Within r²SCAN+rVV10, GeCl4 adsorbed on amorphous HfO2 film surface with an areal OH density of 6.7/nm² (A = 1.19 nm² per cell) (remark: one patch of a glass that a learned potential made) is found to have a d(Ge_ads–O_surf), shortest of 1.92 Å, a d(Cl_ads–Hf_surf), shortest of 2.71 Å, a d(Cl_ads–H_surf), shortest of 2.21 Å, a maximum fractional increase in the molecule's Ge-Cl bond length upon adsorption of 12 % and a q_Bader of the adsorbed molecule of -0.20 e. Within transition-state theory on r²SCAN+rVV10, the reaction [C4H9S]* + SiH3(NiPr2) → NiPr2* + [C4H9S]SiH3 (SiH3(NiPr2) = (diisopropylamino)silane) at a full inhibitor layer of butanethiol (bound by BuSH → C4H9S* + ½ H2; 6.1 per nm²) on clean W(110) surface (supercell area 1.48 nm², p_gas = 10 Pa) (remark: not checked against measurements; from a constrained structure, not a true saddle; with estimated vibrations) is found to have a log10 A (s⁻¹), reaction from the adsorbed state, 250 °C of 12.0 and a log10 of the surface reaction rate constant relative to the adsorbed state, k in s⁻¹, T = 250 °C of -61.2. Within r²SCAN+rVV10, the reaction Ru(tmm)(CO)3 → Ru(tmm)(CO)2* + CO (Ru(tmm)(CO)3 = tricarbonyl(trimethylenemethane)ruthenium) at a full inhibitor layer of 3-hexyne (bound by hexyne + H* → C6H11*; 2.8 per nm²), less one molecule per cell, on wz-CoO(0001) with 5.7 bridging OH nm⁻², as a model of the native oxide on cobalt (A = 1.40 nm² per cell) (remark: an unconfirmed saddle) is found to have a Bader atomic charge of the O atom taking part in the reaction, at the transition state of -1.20 e, a Bader atomic charge of the Ru atom taking part in the reaction, at the transition state of 0.91 e and a Bader atomic charge of the C atom taking part in the reaction, at the transition state of 0.91 e. Within r²SCAN+rVV10, the reaction C5H14NSi* → CH2* + C4H12NSi* at a full inhibitor layer of (dimethylamino)trimethylsilane (bound by SiMe3(NMe2) → SiC5H14N* + ½ H2; 1.9 per nm²) on clean Cu(110) surface (A = 1.08 nm² per cell) (remark: the saddle may be that of another motion) is found to have a Si–C separation at the saddle point for the bond that breaks of 3.37 Å, a TS imaginary frequency (lower bound) of 98 cm^-1 and a ZPVE contribution to the activation energy of -0.07 eV.